MoTaSe₃Te (P3m1), iodine replacing tellurium, 1-in-4 replacement by PBE+D3(BJ) => substitution energy -0.69 eV
MoTaS₂Se₂ (P6̄m2), rhenium replacing tantalum, 1-in-4 replacement by optB88-vdW => substitution energy 1.00 eV
CrLiO₂ (C2/m), fluorine replacing oxygen, 1-in-16 replacement by PBE => substitution energy 1.01 eV
chalcopyrite CuInSe2 (I-42d), Cd substituting for In, 1 in 8 by r²SCAN => substitution energy 0.31 eV